Computed values

With r²SCAN, we obtain for Ta at the Σ3(110) twist GB in bcc Mo (occupying Mo lattice sites, 1.19 solutes per nm²) (remark: the solute's site lies off the boundary plane) a shortest Ta–Mo interatomic distance of 2.76 Å, a tantalum solute charge by Bader partitioning of 0.61 e and a grain boundary expansion relative to the clean boundary, measured along the boundary normal of 0.02 Å.